Simulation summary

rippite (KNbSi2O7)
functional: DFT-r2SCAN
vibrational frequency with the highest IR intensity: 951 cm^-1
absolute infrared intensity of the most intense band: 3409 km/mol
sum of infrared (IR) band intensities: 12460 km/mol
highest LO frequency of the IR-active modes: 1277 cm^-1

perovskite CaTcO3
functional: DFT-r2SCAN
average on-site IFC (Ca): 119 N/m
average on-site IFC (Tc): 445 N/m
average on-site IFC (O): 197 N/m

Cs2NaBi [P63/mmc]
functional: r2SCAN+rVV10
phonon cut-off frequency ν_max: 141 cm^-1
highest Γ-point LO phonon wavenumber: 141 cm^-1
DOS-weighted average phonon frequency ω_av: 68 cm^-1
Debye temperature θ_D from the average phonon frequency: 131 K
width of the largest phonon bandgap: 30 cm^-1
zero-point vibrational energy: 12.7 meV atom⁻¹

Cs3Al2F9 [P63/mmc]
functional: DFT-HSE06
optical permittivity ε_opt: 2.08
refractive index: 1.44
birefringence δ: 0.010
reflectance in the transparent region below the gap: 0.033
optical polarizability: 15.5 Å³ per formula unit

BaCaMgSb2 [Cmc21], for T = 600 K
functional: r2SCAN+rVV10
median mean free path of heat-carrying phonons: 14 nm
thermal-conductivity-weighted median phonon group velocity: 2.0 km s⁻¹
median phonon lifetime (heat-carrying modes): 5.9 ps

ZrP2S6 [Fdd2]
functional: r2SCAN and r2SCAN+rVV10
highest LO frequency of the IR-active modes: 618 cm^-1

SrVSiO5 [C2/c]
functional: r2SCAN+U
energy above the convex hull: 11 meV atom⁻¹
density: 4.31 g cm⁻³

BaSrSi [Pnma]
functional: DFT-r2SCAN
average on-site IFC (Ba): 58 N/m
average on-site IFC (Sr): 42 N/m
average on-site IFC (Si): 56 N/m

CdZn4Se5 [I-4m2]
functional: DFT-r2SCAN
powder SHG coefficient: 21.8 pm/V
d_max for E(2ω) ∥ E(ω): 29.8 pm/V
Miller's rule coefficient Δ: 0.133 pm/V

A-site-ordered perovskite NdCu3Fe4O12
functional: r2SCAN+U
average on-site IFC (Nd): 170 N/m
average on-site IFC (Cu): 356 N/m
average on-site IFC (Fe): 232 N/m
average on-site IFC (O): 202 N/m

Hf(AsO4)F [C2/m], at 600 K
functional: DFT-r2SCAN
frequency ω at which the normalized cumulative κ_L of 100 nm grains reaches 50%: 68 cm^-1
frequency ω at which the normalized cumulative κ_L of 100 nm grains reaches 90%: 386 cm^-1

Ag2GeSeS2 [Cmc21], hole transport
functional: r2SCAN with spin–orbit coupling
remark: The undoped crystal's own electrons and holes change the coefficient by 10 μV/K or more up to 10¹⁹ per cm³ at 900 K, and the second set's often at heavier doping and lower temperature too. Those values hang on the gap, and on giving electrons and holes the same relaxation time. r2SCAN usually makes a gap too narrow. HSE06 gives these bands a gap of 1.45 eV
maximum S²σ/τ at 300 K: 11 ×10¹⁰ W/(m K² s)
maximum S²σ/τ at 600 K: 26 ×10¹⁰ W/(m K² s)
maximum S²σ/τ at 900 K: 37 ×10¹⁰ W/(m K² s)

CaPdPb [P-62m]
functional: DFT-r2SCAN
Drude plasma energy: 3.7 eV
rms Fermi velocity: 0.51 ×10⁶ m/s
N(E_F) for both spins: 0.48 per eV per atom
electron-phonon interaction constant λ_el-ph: 0.47
transport EPC parameter: 0.53
λ_tr-weighted median phonon energy: 8.2 meV

CaBi2Te4 [R-3m], electrons in the conduction band
functional: HSE06 with spin–orbit coupling
Seebeck coefficient S at T = 900 K and doping concentration 1e+18 cm⁻³: -83 μV/K
Seebeck coefficient S at T = 900 K and doping concentration 1e+19 cm⁻³: -140 μV/K
Seebeck coefficient S at T = 900 K and doping concentration 1e+20 cm⁻³: -125 μV/K

AgCuF6 [R-3], at 300 K
functional: DFT-r2SCAN
median mean free path of heat-carrying phonons: 29 nm
thermal-conductivity-weighted median phonon group velocity: 3.0 km s⁻¹
median phonon lifetime (heat-carrying modes): 9.2 ps

demicheleite-(I) (BiSI)
functional: r2SCAN and r2SCAN+rVV10
highest LO frequency of the IR-active modes: 299 cm^-1